Calculated properties

crystal	space group	case	functional	result
BaIrGeO6	P312	(0001) in-plane biaxial strain of +1%	hybrid DFT (HSE06)	maximum local spin moment 1.581 μ_B
beta-tridymite SiO2	-	applied [1-100]–[0001] shear of +3.6%	DFT (r2SCAN)	ΔE vs. the undeformed cell 3.361 meV per atom; shear stress component 1.773 GPa